Calculated properties

[r2SCAN] SrMg4Zn in Pmma: bulk elastic modulus = 34 GPa
[r2SCAN] Al₄SnS₇ in Pmn2₁: bulk elastic modulus = 25 GPa
[r2SCAN] ordered Sr₀.₀₅Ca₀.₉₅ in P4/mmm: bulk elastic modulus = 18 GPa
[r2SCAN] Zr₂PdGa₃ in Cm: bulk elastic modulus = 132 GPa